DFT results

* Na3CuAgAuC6 (space group Cm): B3LYP isotropic shear modulus μ (Hill approximation) 19.58 GPa, polycrystalline Young's modulus (Hill) 50.25 GPa, frequency of the highest optical mode at Γ in the computed cell 2048 1/cm, excess enthalpy over a mechanical mixture of C2/m Na3Ag2AuC6 and C2/m Na3Cu2AuC6 0.482 meV atom⁻¹, Voigt-Reuss-Hill Poisson ratio ν_VRH 0.283, polycrystalline longitudinal elastic wave velocity v_l 4.192 km/s